First-principles data

formula; symmetry; case; method; result
ordered Ta0.5Nb0.5As0.5P0.5; #44; -; LDA; "density of states within about 0.2 eV of the Fermi energy 0.172 states/eV per atom; average vF 3.364 10⁵ m/s"
Na-Zn compound Na2Zn; #140; (1 0 1) slab, 4.5 Å film; r²SCAN; density of states within about 0.2 eV of the Fermi energy 0.428 states/eV per atom